{"compound": "amorphous HfO2 with 6.7 OH per nm²", "system": "reaction O-H* + InMe3 → O-InMe2* + CH4 (InMe3 = trimethylindium) at a full inhibitor layer of butanethiol (bound by BuSH + OH* → C4H9S* + H2O; 3.3 per nm²), less one molecule per cell,, 1.19 nm² cell, gas at 10 Pa", "method": "transition-state theory on rev-vdW-DF2//r²SCAN+rVV10", "remark": "not checked against measurements; one patch of a glass that a learned potential made; with estimated vibrations", "log10 of the net rate per site in s⁻¹ at 150 °C, ignoring competing reactions": 0.6, "log10 of the net rate per site in s⁻¹ at 250 °C, ignoring competing reactions": 0.2, "log10 of the net rate per site in s⁻¹ at 350 °C, ignoring competing reactions": -0.1}
{"compound": "bare TiN(100)", "system": "reaction [C7H8N]* + Ru(EtCp)2 → EtCp* + [C7H8N]Ru(EtCp) (Ru(EtCp)2 = bis(ethylcyclopentadienyl)ruthenium) at a full inhibitor layer of p-toluidine (bound by toluidine → C7H8N* + ½ H2; 5.6 per nm²), 1.78 nm² cell, gas at 10 Pa", "method": "transition-state theory on optB88-vdW//r²SCAN+rVV10", "remark": "not checked against measurements; a surface atom is drawn up, over an unknown barrier; an inhibitor lifts off the surface, over an unknown barrier; from a constrained structure, not a true saddle; its electronic state is in doubt; the final products' energy is unknown; with estimated vibrations", "log10 of the net rate per site in s⁻¹ at 150 °C, ignoring competing reactions": -93.0, "log10 of the net rate per site in s⁻¹ at 250 °C, ignoring competing reactions": -75.4, "log10 of the net rate per site in s⁻¹ at 350 °C, ignoring competing reactions": -63.4}
{"compound": "amorphous SiO2 bearing 4.1 fluorine atoms per square nanometer", "system": "reaction F* + Hf(MeCp)2Me(OMe) → Me* + Hf(MeCp)2F(OMe) (Hf(MeCp)2Me(OMe) = methoxo(methyl)bis(methylcyclopentadienyl)hafnium), at a gas pressure of 10 Pa, in a 1.45 nm² simulation cell", "method": "transition-state theory on HSE06-D3(BJ)//r²SCAN+rVV10", "remark": "r2SCAN+rVV10 missed its lab check on sticking probabilities; a lower path may exist; one patch of a glass that a learned potential made; the adsorbed molecule has a nearly broken bond; the slab has a lower form; with estimated vibrations", "log10 of the net rate per site in s⁻¹ at 150 °C, ignoring competing reactions": -9.9, "log10 of the net rate per site in s⁻¹ at 250 °C, ignoring competing reactions": -8.9, "log10 of the net rate per site in s⁻¹ at 350 °C, ignoring competing reactions": -8.1, "log10 of the net rate per site in s⁻¹ at 450 °C, ignoring competing reactions": -7.6}